According to r²SCAN + SOC, Co2AuZn3 (space group Cmmm) has a magnetocrystalline anisotropy K of 0.18 MJ/m³, a magnetic anisotropy ΔE of 0.045 meV per magnetic atom and a μ₀H_a of 1.0 T.

At the r²SCAN + SOC level, Fe6Pd12Pt (space group R-3) shows a magnetocrystalline anisotropy K of 1.55 MJ/m³, a magnetic anisotropy ΔE of 0.44 meV per magnetic atom, a μ₀H_a of 3.8 T, a magnetic hardness parameter κ of 1.37 and an upper limit of the energy product of 207 kJ/m³.

According to r²SCAN+rVV10, As1 Cd1 P1 Sn1 (space group I212121) has an rms vibrational amplitude of cadmium along a single axis at T = 0 K of 0.046 Å, an rms vibrational amplitude of tin along a single axis at T = 0 K of 0.039 Å, an rms vibrational amplitude of arsenic along a single axis at T = 0 K of 0.043 Å and an rms vibrational amplitude of phosphorus along a single axis at T = 0 K of 0.051 Å.

According to r²SCAN with HSE06 band edges, carbon replacing oxygen (C_O) in B5 O12 Tm3 (space group Pmna) (at (x, y, z) = (0.25, 0.34, 0.25), Wyckoff 4g) (remark: further charges may be stable) has a ZPL energy for electron capture by the +1 charge state of 4.47 eV, a lattice reorganization energy λ (e⁻ capture, initial q = +1) of 2.23 eV, an average phonon energy ⟨ħω⟩ for electron trapping at a defect of charge +1 of 64 meV, a Huang–Rhys factor (lower bound) for electron capture in the +1 charge state of 34.8, a configuration-coordinate crossing-point barrier for electron capture by the +1 charge state of 0.56 eV and a free-to-bound emission peak (radiative electron capture, initial q = +1) of 2.24 eV.

At the r²SCAN + SOC level, Ir2 Mn2 Rh3 (space group C2/m) shows a Mn orbital moment for magnetization along [0.69 0 1] of 0.054 μ_B, an Ir orbital moment for magnetization along [0.69 0 1] of -0.012 μ_B, a Mn orbital moment for magnetization along [3 0 −4] of 0.042 μ_B and an Ir orbital moment for magnetization along [3 0 −4] of 0.012 μ_B.

According to r2SCAN meta-GGA, Ti2O(PO4)2 (space group P-1) (at 600 K) has a median mean free path Λ of thermal energy carriers of 5.0 nm, a median v_g (heat carriers) of 2.7 km s⁻¹ and a median relaxation time of heat-carrying phonons of 1.8 ps.

At the r2SCAN meta-GGA level, the Ti 2p photoelectron line of L10 TiRh (reference: titanium, in space group 194) shows a shift in binding energy of 0.34 eV and a relaxation contribution to the binding energy shift of -0.28 eV.

At the r²SCAN+U+rVV10 level, Co2 Mn1 O6 (space group C2/m) shows a mean atomic volume of 10.1 Å3/atom.

According to r²SCAN + SOC, Fe1 Ni3 (space group P4/mmm) has a m_orb(Fe) for M ∥ c of 0.053 μ_B and a local orbital moment on Fe for spin quantisation along the a axis of 0.049 μ_B.

At the r²SCAN+rVV10 level, LaCuBi2 (space group P4/nmm) shows a K/G of 2.78.

At the r²SCAN with HSE06 band edges level, Ca vacancy in CaY2ZrO6 (space group R3) (remark: further charges may be stable) shows a (2+/3+) CTL above the VBM of 0.91 eV and a (2+/3+) CTL below the CBM of 5.33 eV.

According to r²SCAN+U+rVV10, Co3TeO8 (space group C2/m) has a mean atomic volume of 10.6 Å3/atom.

At the r2SCAN meta-GGA level, Au-197 Mossbauer data on Al1 Au4 Li3 (space group I4/mmm) shows a gold quadrupole splitting Δ of 0.98 mm/s, a principal EFG component V_zz at the Au site of 9.08 ×10²¹ V/m² and a (V_xx − V_yy)/V_zz at the Au site of 0.32.

At the r²SCAN+rVV10 level, MgGaAlTe2Se2 (space group C2) shows a root-mean-square displacement of selenium atoms along a at 298 K of 0.106 Å, a root mean square displacement (RMSD) of Se along the crystallographic b axis at 298 K of 0.113 Å and a square root of the c-axis mean-square displacement (MSD) of Se at 298 K of 0.113 Å.

At the HSE06 + SOC level, the In0.25Ga0.75P0.4375Sb0.5625/InP interface, coherently strained to (001)-oriented InP (remark: the electron barrier from the first layer into the second and hole barrier from the first layer into the second missed their lab checks) shows an electron barrier from In0.25Ga0.75P0.4375Sb0.5625 into InP of -0.309 eV.

According to r²SCAN+rVV10, KCl(001) with a Bi(0001) overlayer has a metal–substrate distance of 3.48 Å.

At the r²SCAN with HSE06 band edges level, the gallium self-interstitial (Ga_i) in Ba2 Ga6 O11 (space group Pnnm) (in the growth environment that most promotes this defect) shows an E_form (E_F at midgap) of 0.27 eV.

According to r2SCAN meta-GGA, black sodalite (Na4Al3Si3O12) has a formation energy per atom of -2.84 eV/atom.

According to r²SCAN + SOC, Eu2Mg(BO3)2 (space group C2/m) has a μ_orb of Eu (spins ∥ b) of -0.035 μ_B and a Eu orbital moment for magnetization along [1 0 −3] of -0.020 μ_B.

According to r2SCAN meta-GGA, Au1 Cu1 Zn2 (space group I-4m2) has a principal EFG component V_zz at the Au site of -14.1 ×10²¹ V/m² and a (V_xx − V_yy)/V_zz at the Au site of 0.00.

At the r2SCAN meta-GGA level, F3 O1 Sb1 (space group P212121) shows an rms vibrational amplitude of antimony along a single axis at T = 0 K of 0.033 Å, an rms vibrational amplitude of oxygen along a single axis at T = 0 K of 0.060 Å and an rms vibrational amplitude of fluorine along a single axis at T = 0 K of 0.066 Å.

According to r²SCAN+rVV10, Au1 Cl1 Cs2 (space group Cmcm) has a principal EFG component V_zz at the Au site of 18.5 ×10²¹ V/m², a (V_xx − V_yy)/V_zz at the Au site of 0.41, a size of the Au NMR quadrupolar coupling C_Q of 245 MHz and a highest NQR transition frequency for Au of 126 MHz.

At the HSE06 + SOC level, electrons in the conduction band of As2 S1 Te2 (space group R-3m) shows a maximum S²σ/τ at 600 K of 64 ×10¹⁰ W/(m K² s) and a maximum S²σ/τ at 900 K of 120 ×10¹⁰ W/(m K² s).

At the r2SCAN meta-GGA level, Ba1 Cu2 Ge2 O7 (space group Pnma) shows a minimum magnon velocity v_min of 5.5 km s⁻¹.

At the HSE06 hybrid DFT level, chromium replacing tin (Cr_Sn) in As4 Be1 Sn2 Zn1 (space group I-4) (crystallographic site 2d, (x, y, z) = (0, 0.5, 0.75)) shows an acceptor ionization energy (1-/0) of 0.22 eV, a (1-/0) CTL below the CBM of 0.93 eV, a (2-/1-) CTL above the VBM of 0.97 eV and a (2-/1-) CTL below the CBM of 0.18 eV.

At the DD-RSH-CAM level, an oxygen-site vacancy (V_O) in Ba2 O6 Sb1 Sc1 (space group Fm-3m) (remark: further charges may be stable) shows a (0/2+) CTL above the VBM of 3.34 eV and a (0/2+) CTL below the CBM of 3.50 eV.

At the r²SCAN+rVV10 level, Si2N2O(100) covered by HfSi2(001) shows a dipole potential step across the interface of -0.07 eV.

According to r2SCAN meta-GGA, Sr2RhPt3In4 (space group P-4m2) has a principal EFG component V_zz at the Rh site of 1.49 ×10²¹ V/m².

At the r²SCAN+U level, a random solid solution of NixZn1−xTiO3 (x = 0.625) (space group R-3) shows a mixing energy of 0.7 meV atom⁻¹, a ΔH_mix/[x(1 − x)] of 0.014 eV per shared site and a net magnetic spin moment μ_spin of 0.00 μB per atom.

According to HSE06 + SOC, electrons in the conduction band of Cs2 S4 Zn3 (space group Ibam) has an absolute Seebeck coefficient S(T = 300 K) at doping level N = 1e+20 cm⁻³ of -71 uV/K.

At the r2SCAN meta-GGA level, Au-197 Mossbauer data on Au1 Co2 V2 (space group P4/mbm) shows a gold quadrupole splitting Δ of 1.29 mm/s, a principal EFG component V_zz at the Au site of 12.2 ×10²¹ V/m² and a (V_xx − V_yy)/V_zz at the Au site of 0.00.

According to r2SCAN meta-GGA, Ir2ZnIn2 (space group C2/c) has a principal EFG component V_zz at the Ir site of -32.6 ×10²¹ V/m², a (V_xx − V_yy)/V_zz at the Ir site of 0.09, a size of the Ir NMR quadrupolar coupling C_Q of 643 MHz and a highest NQR transition frequency for Ir of 322 MHz.